DFT results

When S substituting for I in a sheet of SrHI (1 in 8) is calculated with GGA-PBEsol, the substitution energy E_sub is 1.94 eV.